Calculated properties

When 1.56 at.% Cd-substituted Ge (Fd-3m, impurity density 6.8×10²⁰ cm⁻³) (periodic dopants in the neutral charge state, undoped r2SCAN lattice vectors, spin-orbit effects omitted, bottom of the conduction band taken at L) is calculated with TASK on r2SCAN geometries (remark: not checked against measurements), the Fermi energy below the valence band edge for jellium doping of the pure host to the same hole density is 0.539 eV.
We ran r2SCAN with a full core hole on an O atom (neighbours Ga at 1.84 Å (which has 4 O), Ga at 1.90 Å (4 O), In at 2.11 Å (5 O); 2.45 Å from the defect) at an O vacancy (charge +2; the missing O was bonded to 2 In and 2 Ga; nearest metals Ga at 2.3 Å, In at 2.4 Å, Ga at 2.4 Å, In at 2.4 Å and Ga at 3.3 Å) in amorphous In-Ga-O with In:Ga = 1:2 (broadening of 1 eV, energy axis shifted so the ZnO peak matches experiment) (remark: such values missed their lab check; a learned potential made the glass) and found that its onset energy of the oxygen K-edge NEXAFS spectrum at the 0.25 Mb level is 532.28 eV, its O K-edge XAS centroid (528–548 eV) is 538.48 eV, its position of the 1st of 4 absorption peaks at the O K edge is 533.8 eV, its energy of the 2nd of 4 peaks in the O K-edge XANES is 535.2 eV, its energy position of peak 3 of 4 in the O K-edge absorption spectrum is 537.0 eV and its O K-edge NEXAFS peak position (4th of 4) is 545.9 eV.
When a single Pb adatom on Nb(110) is calculated with RPBE (remark: the same calculation in r2SCAN+rVV10 missed its lab check on barriers), the surface migration energy by the hopping mechanism, easiest direction is 0.148 eV.
When the V_{O}-Zr_{Si} complex in alpha-quartz silicon(IV) oxide (overall spin moment 0 μB when the defect charge is 0, 1 μB when it is -1) is calculated with r2SCAN + one-dimensional multiphonon theory with HSE06 coupling (remark: such values missed their lab check badly, and real capture can be far faster), the direct non-radiative multiphonon capture cross-section for electrons at room temperature, defect initially in charge state 0 is 5.2e-16 cm².
When Pt_{i} in corundum (aluminum(III) oxide) (charge +1, spin 1/2, about C1 symmetry, nucleus: O with 3 Al at 1.86 to 1.94 Å and 1 Pt at 2.02 Å, 2.02 Å from the atom with the most spin) is calculated with DD-PBE0 on HSE06 geometries, the isotropic hyperfine parameter a for ¹⁷O is -42.5 MHz, the ¹⁷O anisotropic hfi parameter (A∥ − a)/2 is -16.2 MHz, the nuclear quadrupole coupling constant of ¹⁷O is -4.30 MHz and the ∫(ρ↑ − ρ↓) dV over the atom's Voronoi cell is 0.086 electrons.
We ran DFT-r2SCAN on interstitial Co at the full screw dislocation core in elemental silicon (Fd-3m, #227) (Burgers vector 1/2⟨110⟩, line along ⟨110⟩, core structure: glide set, reconstructed with a double period, one defect per 15.4 Å of line) (remark: this method missed its lab check; for the charge and state that HSE06 prefers; the clean core has a lower form, which was corrected for) and found that its dislocation binding energy for a Fermi level 0.21 eV above the valence band maximum, positive if attractive is 0.28 eV and its dislocation binding energy for a Fermi level 0.57 eV above the valence band maximum, positive if attractive is 0.82 eV.
When one impact of a neutral 25 eV Ar atom on hydroxylated monoclinic HfO2(-111), with 2.3 terminal OH, 2.3 bridging OH and 2.3 H2O per nm² (incident along the normal, aimed at a point 0.1 Å from the highest Hf atom, on a line that passes 1.78 Å from O 1.0 Å below the top and 0.10 Å from Hf 2.1 Å below the top, slab at 0 K, depths below the host's highest atom, negative above it) is calculated with r2SCAN molecular dynamics (remark: the total energy wasn't well conserved; one trajectory, not a mean), the net potential-energy increase ΔE_p after 39.8 fs is 3.88 eV, the net potential-energy increase ΔE_p after 48.8 fs is 3.28 eV, the net potential-energy increase ΔE_p after 57.8 fs is 4.18 eV, the net potential-energy increase ΔE_p after 66.8 fs is 5.07 eV, the net potential-energy increase ΔE_p after 107.3 fs is 9.63 eV and the net potential-energy increase ΔE_p after 512.3 fs is 4.70 eV.
When the reaction Ga(C2H5)3(g) + H* → Ga(C2H5)2* + C2H6(g) (exchange with a surface group; the molecule's C atom bonds to the surface group's H atom, and the rest of the molecule stays on the surface) at a surface N atom on InN(000-1) surface with hydrogen adatoms (three out of four top-layer atoms carry H, 1.30 nm² simulation cell) is calculated with r2SCAN+rVV10, the ZPE correction to the activation barrier, relative to the adsorbed state is -0.13 eV, the zero-point vibrational contribution to the energy of the activated complex, relative to the separated reactants is -0.12 eV, the zero-point energy correction to the adsorption energy before reaction is 0.01 eV and the change in zero-point energy from the separated reactants to the separated products is -0.02 eV.
When aqueous-phase rupture of the Si–N linkage in Si(CH3)2(NH2)-NHSiH3, a cluster mimicking SiCN, by OH⁻ in the presence of N(CH3)4⁺ (explicit solvation by 3 extra waters, 1 molar etchant in preassociated form, associative channel) is calculated with r2SCAN-D4/SMD//B3LYP-D4 (remark: this method missed its lab check), the G(reactant complex) − G(separated reactants) at 25 °C is 19.6 kJ mol⁻¹, the Gibbs free energy of the first transition state (Si-O bond formation) relative to the separated reactants at 25 °C is 65.8 kJ mol⁻¹, the relative Gibbs energy of the intermediate adduct (25 °C, separated reactants taken as zero) is 61.9 kJ mol⁻¹, the relative Gibbs energy of TS2 (Si-N cleavage and H transfer, 25 °C, separated reactants = 0) is 74.0 kJ mol⁻¹ and the relative Gibbs energy of the post-reaction complex (25 °C, separated reactants as zero) is -28.7 kJ mol⁻¹.
When the F_{O}-Al_{Y} complex in cubic yttrium sesquioxide (Ia-3, #206) (q = +1, point group C1) is calculated with RPBE at r2SCAN's lattice, the average distance between the defect Al atom and 4 neighboring O atoms is 1.876 Å and the average distance between the defect F atom and 3 neighboring Y atoms is 2.291 Å.
We ran r2SCAN+rVV10 on monoclinic (P21/c) Hf0.5Zr0.5O2 with Sc on 6.25% of the cation sites and H on 3.12% of the anion sites (stress-free, one quasi-random Hf15Zr15Sc2O62H2 cell) and found that its orientationally averaged static dielectric constant, clamped cell is 18.0, its lowest principal clamped static permittivity ε^S is 15.0, its second-largest principal static permittivity at constant strain is 18.8 and its highest principal static k value at fixed strain is 20.0.
We ran HSE06+rVV10 on r2SCAN+rVV10 geometries on single K atom on free-standing monolayer 1H-MoTe2 with a single Mo vacancy (adatom at its adsorption site, supercell with 62 sheet atoms) and found that its ε_HOMO relative to E_vac on the atom's side is -4.17 eV and its energy of the lowest unoccupied state referenced to the atom-side vacuum level is -3.29 eV.
We ran RPBE on Mg solute at the Σ5(210)[001] STGB in fcc Al (1 solute atom per 0.89 nm²) (remark: only its sign in r2SCAN was checked against measurements) and found that its Rice-Wang strengthening energy per solute atom (positive = strengthening, negative = embrittling), solute in its most stable site on either fracture surface is 0.02 eV.
We ran ωB97M-V//r2SCAN+rVV10 on dicobalt hexacarbonyl tert-butylacetylene adsorbed on hydroxylated rutile SnO2(110), with 4.7 terminal OH and 4.7 bridging OH per nm² (coverage 0.78 per nm², intact) (remark: not checked against measurements; depends on the slab's thickness) and found that its adsorption energy (negative if bound) is -0.99 eV.
We ran optB88-vdW on rev-vdW-DF2 geometries on an ordered monolayer of the thiol C8H18S (R-SH → RS* + ½ H2, R = octyl) on bare Ru(10-10) (4.36 molecules per nm², 1 per cell) (remark: this kind of calculation missed its lab check; such changes were mostly too negative; noisy by about 0.05 eV) and found that its work function shift ΔΦ on coating is -1.06 eV.
When Al on La's site next to interstitial H in hexagonal La2O3 (P-3m1) (charge -1, Cs symmetry, atom: the defect's H, with 6 La and 6 O as neighbours) is calculated with DFT-r2SCAN, the maximum eigenvalue of the atom's 3×3 on-site Hessian block (all other atoms frozen) is 4.03 eV/Å², the second-largest eigenvalue of the single-atom Hessian (all other atoms frozen) is 2.96 eV/Å², the self-force constant along the softest principal axis with the rest of the lattice frozen is 2.15 eV/Å² and the ΔZPE (H − D, harmonic approximation) is 48 meV.
We ran optB88-vdW//rev-vdW-DF2 on CHC* on ScSi(010) (Sc/Si termination, cell with c < a < b) (remark: the same calculation in rev-vdW-DF2 missed its lab check) and found that its formation energy referenced to gas-phase CH4 and H2 is 2.87 eV.
When the reaction Rh(CH2CHCH2)(CO)2* → Rh(CH2CCH2)(CO)2* + H* on Si-terminated MnP-type RhSi(011) (axes b < a < c) precovered with 12.6 H per nm² (surface cell area 1.58 nm²) is calculated with harmonic transition-state theory on RPBE//rev-vdW-DF2 (remark: the layer rearranges into a higher form than its reference, and a lower one may exist; the barrier may be too low, as DFT didn't follow the whole path; may be too fast, as any rise to the separated fragments isn't counted), the log10 γ (reaction probability per gas-phase collision with the surface, no blocking by the layer, 300 °C) is -26.1.
We ran rev-vdW-DF2 on the band of the rock of CH3 bonded to C (mixed with the twist of CH2 bonded to C and Si; one mode per cell) at the reacting site after the step N-H* + Si(nPr)(OMe)3 → N-Si(nPr)(OMe)2* + MeOH on (0001) surface of β-Si3N4 bearing 6.0 NH2 and 6.0 NH per square nanometer (cell area 1.5 nm²) (remark: such values missed their lab check in r2SCAN+rVV10; the product may have lower forms) and found that its harmonic normal-mode frequency is 1199 cm⁻¹.
We ran r2SCAN+rVV10 on FE Hf0.5Zr0.5O2(111) (Pca2_1) between (111)-oriented platinum plates with no voltage across them (6 cation planes thick, ordered alloy, fcc Pt strained to fit the film, abrupt single-domain model, polarization counted from cubic fluorite, with Al in place of all the outermost cations and 1/2 O removed for each outermost cation at its top interface, polarized toward the top interface) (remark: not checked against measurements; an electrode reconstructed) and found that its out-of-plane electric field E_z inside the film (negative if antiparallel to P) is 3.2 MV/cm.
We ran PBEsol ΔSCF on HSE06 geometries on a Si atom (bonded to 4 O at 1.58 to 1.80 Å; 3.1 Å from the defect's centre; 3.8 Å into the amorphous SiO2 from the interface) at an O vacancy (charge +2; 2.0 Å into the amorphous SiO2 from the interface) in a stack of (001)-oriented monoclinic HfO2 on amorphous SiO2 (remark: atoms' shifts narrowly missed their lab check; one small model of the interface; atoms move off their sites; the frozen core made Si's shifts 12% too large in test molecules) and found that its Si 2p chemical shift relative to the same atom in the absence of the defect is 1.79 eV, its ΔE_B^initial(Si 2p) vs. the same atom without the defect is 1.80 eV and its core-hole screening contribution to the Si 2p shift with respect to the same atom in the absence of the defect is -0.01 eV.
When Ca-doped polar orthorhombic (Pca2_1) HfO2 with Ca on 3.12% of cation sites, compensating vacancies on 1.56% and uncompensated vacancies on 3.12% of the O sites (0 GPa, Hf31CaO61 quasirandom supercell, single configuration) is calculated with r2SCAN+rVV10, the Bader charge of Ca (average) is 1.57 e, the Bader charge of Hf (average) is 2.64 e and the Bader charge of O (average) is -1.37 e.
We ran harmonic transition-state theory on rev-vdW-DF2 on the elementary step Al(C2H5)3* → Al(C2H5)2* + C2H5* on Al3Sc(111) (Al/Sc termination) precovered with 5.2 C2H5 per nm² (surface cell area 1.16 nm²) (remark: this method missed its lab check on clean surfaces' barriers; the layer rearranges into a higher form than its reference, and a lower one may exist; may be too fast, as any rise to the separated fragments isn't counted) and found that its decadic logarithm of the forward rate coefficient in s⁻¹ at 200 °C is -12.0, its decadic logarithm of the forward rate coefficient in s⁻¹ at 300 °C is -8.2, its decadic logarithm of the forward rate coefficient in s⁻¹ at 400 °C is -5.6 and its log10 γ (reaction probability per gas-phase collision with the surface, no blocking by the layer, 300 °C) is -20.6.
We ran DD-PBE0 on HSE06 geometries on the V_{N}-Li_{Al} complex in wurtzite aluminium nitride (charge -2, spin 1/2, about Cs symmetry, nucleus: Al with 3 N at 1.92 to 1.96 Å, 2.99 Å from the atom with the most spin, mean of 2 alike) and found that its ∫(ρ↑ − ρ↓) dV over the atom's Voronoi cell is 0.154 electrons.
When the 40 In atoms in a-InGaZnO (In:Ga:Zn = 5:1:3) (defect-free quenched configuration #6) is calculated with HSE06 on r2SCAN geometries (remark: such values missed their lab check, which had only other elements; a learned potential made the glass), the site-averaged absolute value of C_Q for ¹¹⁵In (all In sites) is 207 MHz, the magnitude of the ¹¹⁵In quadrupole coupling constant C_Q averaged over the 20 atoms with 5 O nearest neighbors is 229 MHz and the magnitude of the ¹¹⁵In quadrupole coupling constant C_Q averaged over the 20 atoms with 6 O nearest neighbors is 184 MHz.
We ran r2SCAN+rVV10 on the reaction Si2H6(g) → SiH3* + SiH3* (dissociative adsorption; SiH3 goes to the In atom and SiH3 to the As atom) at two bonded surface atoms (bare In and bare As) on clean InAs(110) (1.57 nm² cell) and found that its ZPE correction to the activation barrier, relative to the adsorbed state is -0.06 eV, its zero-point vibrational contribution to the energy of the activated complex, relative to the separated reactants is -0.04 eV, its zero-point energy correction to the adsorption energy before reaction is 0.03 eV and its ZPE contribution to the overall reaction energy, from the separated reactants to the product is 0.02 eV.
When the aqueous cleavage of the Si-O bond of Si(CH3)(OH)2-OSiH3 (a cluster model of a low-k organosilicate) by water (helped by acetic acid) (1 M etchant, 3 more waters treated explicitly, associative channel) is calculated with ωB97M-V/SMD//B3LYP-D4 (remark: this method missed its lab check; the change with temperature is unreliable), the free energy of activation ΔG_act (80 °C, max. rise from reactants or any prior minimum) is 106.3 kJ mol⁻¹ and the common logarithm of the transition-state theory (TST) rate per bond per second in 1 molar etchant at 80 °C is -2.8.
When the reaction O-GaEt2* + O3 → O-GaEt(CH2CH2-OOOH)* (oxidant's insertion; following O-H* + GaEt3 → O-GaEt2* + C2H6; the grafted Ga is bonded to one O and one OH of the surface) on hydroxylated β-Ga2O3(010) with 5.8 terminal and 5.8 bridging OH/nm² (1.37 nm² surface cell) is calculated with transition-state theory on ωB97M-V//r2SCAN+rVV10 (remark: not checked against measurements; a higher saddle may lie on the way; a lower path may exist; an electron probably moves on adsorption; one determinant describes ozone poorly; the surface has already gained unpaired spins), the log10 of the rate coefficient in s⁻¹ for crossing the barrier out of the adsorbed state at 100 °C is -9.9, the log10 of the rate coefficient in s⁻¹ for crossing the barrier out of the adsorbed state at 200 °C is -5.1, the log10 of the rate coefficient in s⁻¹ for crossing the barrier out of the adsorbed state at 300 °C is -2.0 and the log10 of the rate coefficient in s⁻¹ for crossing the barrier out of the adsorbed state at 400 °C is 0.1.
When the reaction Rh(EtCp)(chd)* → Rh(cyclo[C(CHCH3)CHCHCHCH])(chd)* + H* on Rh(211) precovered with 7.3 CO per nm² (1.78 nm² cell, chd: 1,3-cyclohexadiene) is calculated with RPBE//rev-vdW-DF2, the apparent activation energy relative to the gas-phase reactant is 2.07 eV.
We ran DFT-r2SCAN on As on Ga's site at the Ga core of the 30° Shockley partial in GaP (F-43m) (Burgers vector 1/6⟨112⟩, line along ⟨110⟩, glide plane (111), core structure: glide set, with its core atoms paired along the line, one defect per 15.4 Å of line) (remark: this method missed its lab check in Si; includes the potential of a charged line, which depends on the cell) and found that its dislocation binding energy for a Fermi level 0.42 eV above the valence band maximum, positive if attractive is 1.92 eV and its dislocation binding energy for a Fermi level 1.47 eV above the valence band maximum, positive if attractive is 1.14 eV.
We ran DFT-r2SCAN on a Zn atom (neighbours O at 1.88 and 1.89 Å; H at 1.56 Å; nearest metal Zn at 2.93 Å; 1.56 Å from the defect) at an O vacancy with one H 2.5 Å away (charge 0; as H on metal; the missing O was bonded to 1 Ga and 2 Zn; the metals nearest to the vacant site are Ga at 1.7 Å, Zn at 1.8 Å, Zn at 2.2 Å, Ga at 3.5 Å and Zn at 3.6 Å) in a-InGaZnO4 (low density, 5.24 g/cc) (remark: a learned potential made the glass; this form is never the stable one in HSE06) and found that its l = 0 component of the spin population in the atom's PAW augmentation sphere is -0.002 electrons, its p-orbital spin population in the atom's PAW sphere is 0.005 electrons and its l = 2 spin population in the atom's PAW augmentation sphere is 0.009 electrons.
When the H_{i}-Al_{Zr} complex in monoclinic zirconium(IV) oxide (spin-1/2 center with charge +1 and roughly C1 symmetry) is calculated with DD-PBE0 on HSE06 geometries (remark: a lower, rearranged state exists), the spin population summed over all Al atoms is 0.00 electrons, the spin population summed over all H atoms is 0.00 electrons, the spin population summed over all O atoms is 1.04 electrons and the spin population summed over all Zr atoms is -0.03 electrons.